Calculated properties

crystal & space group & theory & cell volume per atom [Å^3/atom] \\
\hline
orthorhombic Ca$_{2}$MgSe$_{3}$ & Immm & DFT-r2SCAN & 24.3 \\
tetragonal Rb$_{4}$Ru$_{2}$OCl$_{10}$ & I4/mmm & r2SCAN+rVV10 & 26.5 \\
orthorhombic Ca$_{7}$Cd$_{3}$N$_{2}$ & Cmmm & DFT-r2SCAN & 24.7 \\
monoclinic Sr$_{2}$GdRuO$_{6}$ & C2/m & DFT-r2SCAN & 13.9 \\